Simulation summary

Crystal	System	Theory	Remark	200 K lattice thermal conductivity [W/m·K]	400 K lattice thermal conductivity [W/m·K]	600 K lattice thermal conductivity [W/m·K]
diamond-cubic germanium	substitutional Sr impurity (SrGe), defect charge -2, off-center Sr resembling an interstitial next to a vacancy, scattering by free carriers excluded, 1e20 defects per cm³	r²SCAN + T-matrix and Boltzmann transport	this method missed its lab check on dopants that give free carriers; rough, as an atom is too loosely held to be harmonic	26.8	17.5	13.4